Computed values

formula & system & theory & remark & result \\
\hline
W (110), bare & MoF6 adsorbed on a full inhibitor layer of aniline (bound by aniline → C6H6N* + ½ H2; 2.7 per nm²), less one molecule per cell,, 1.48 nm² cell & transition-state theory on optB88-vdW//r2SCAN+rVV10 & not checked against measurements; with estimated vibrations & activation energy for molecular desorption from the Arrhenius equation at 400 °C 4.16 eV; lg(k$_{des}$/s⁻¹), molecular desorption, T = 250 °C -23.5; lg(k$_{des}$/s⁻¹), molecular desorption, T = 400 °C -14.6; lg(k$_{des}$/s⁻¹), molecular desorption, T = 550 °C -8.9 \\
clean TiN(100) & reaction MoCl5 → MoCl4* + Cl* at a full inhibitor layer of p-toluidine (bound by toluidine → C7H8N* + ½ H2; 5.6 per nm²), less one molecule per cell,, 1.78 nm² cell, gas at 10 Pa & transition-state theory on r2SCAN+rVV10 & not checked against measurements; each molecule is taken to wait as the bound ion; from a constrained structure, not a true saddle; the adsorbed precursor is ionized, so this holds only at about one per cell; the product can fall back, so it assumes a further step that takes 1 s; the top may be a constrained point on the way into the layer; with estimated vibrations & lg(r$_{net}$ / s⁻¹) per site, competing pathways excluded, T = 250 °C -14.6; lg(r$_{net}$ / s⁻¹) per site, competing pathways excluded, T = 400 °C -14.4; lg(r$_{net}$ / s⁻¹) per site, competing pathways excluded, T = 550 °C -14.5 \\
amorphous HfO$_{2}$ with 6.7×10¹⁴ OH/cm² & reaction Ru(tmm)(CO)3 → Ru(tmm)(CO)2* + CO (Ru(tmm)(CO)3 = tricarbonyl(trimethylenemethane)ruthenium) at a full inhibitor layer of (dimethylamino)trimethylsilane (bound by SiMe3(NMe2) + H* → SiC3H9* + C2H7N; 2.5 per nm²), less one molecule per cell,, 1.19 nm² cell, gas at 10 Pa & transition-state theory on ωB97M-V//r2SCAN+rVV10 & not checked against measurements; an unconfirmed saddle; one patch of a glass that a learned potential made; the top may be a constrained point on the way into the layer; with estimated vibrations & log10 of the reaction probability at 250 °C -13.9 \\
amorphous SiO2 with 4.1 OH per nm² & reaction C8H11O2Si* + H2O → C8H12O3Si + H* at a full inhibitor layer of trimethoxy(phenyl)silane (bound by SiPh(OMe)3 + H* → SiC8H11O2* + CH4O; 2.1 per nm²), 1.45 nm² cell, gas at 10 Pa & transition-state theory on optB88-vdW//r2SCAN+rVV10 & r2SCAN+rVV10 missed its lab check on layers' densities and losses; one patch of a glass that a learned potential made; the slab has a lower form & Arrhenius activation energy of the gaseous product's desorption step, 250 °C 1.13 eV; log10 of the rate coefficient for desorption of the gaseous product in s⁻¹ at 250 °C 8.1 \\
bare Ru(0001) & reaction [C5H14NSi]* + Cu(hfac)2 → hfac* + [C5H14NSi]Cu(hfac)* (Cu(hfac)2 = bis(hexafluoroacetylacetonato)copper) at a full inhibitor layer of (dimethylamino)trimethylsilane (bound by SiMe3(NMe2) → SiC5H14N* + ½ H2; 1.9 per nm²), 1.57 nm² cell & optB88-vdW//r2SCAN+rVV10 & not checked against measurements; from a constrained structure, not a true saddle & transition-state energy relative to the separated reactants -0.71 eV \\
bare Cu(111) & reaction C4H11O3Si* + H2 → Si(nBu)(OH)3 + H* at a full inhibitor layer of butyltrihydroxysilane (bound by Si(nBu)(OH)3 → SiC4H11O3* + ½ H2; 5.4 per nm²), 1.48 nm² cell, gas at 10 Pa & transition-state theory on rev-vdW-DF2//r2SCAN+rVV10 & r2SCAN+rVV10 missed its lab check on layers' densities and losses; may be too slow, as its settled product isn't used; other bonds change too; the reference surface relaxed to a lower form; the saddle may be that of another motion; the top comes before the co-reactant splits & lg(r$_{net}$ / s⁻¹) per site, competing pathways excluded, T = 150 °C -13.3; lg(r$_{net}$ / s⁻¹) per site, competing pathways excluded, T = 250 °C -10.2; lg(r$_{net}$ / s⁻¹) per site, competing pathways excluded, T = 350 °C -8.1; lg(r$_{net}$ / s⁻¹) per site, competing pathways excluded, T = 450 °C -6.6 \\